Simulation summary

r2SCAN + Landauer transport predicts that the FeB-type TiSi(010) / 7.7 F atoms per nm² / FeB-type TiSi(010) junction (listed from the bottom up, close-packed rows parallel) (remark: this method missed its lab check on sharp joins of pure metals; an idealized interface; it has moments that may be an artifact) has a specific resistance (resistance × area) of 6.39 fΩ m², an average electron reflection coefficient of 61.5 % and a G/A (Landauer) of 0.09624 ×10¹⁵ S/m².
LAK + Landauer transport predicts that the hcp Ru(0001) / CsCl-type RuSi(110) junction (listed from the bottom up, matched at 15:8 surface cells, strained by up to 0.8%, close-packed rows parallel) (remark: the same calculation in r2SCAN missed its lab check on sharp joins of pure metals; an idealized interface) has a specific resistance (resistance × area) of 4.75 fΩ m², a mean electron reflectivity seen from the lower Ru of 90.4 %, a mean interface reflection probability for electrons from the upper RuSi of 62.1 % and a G/A (Landauer) of 0.1606 ×10¹⁵ S/m².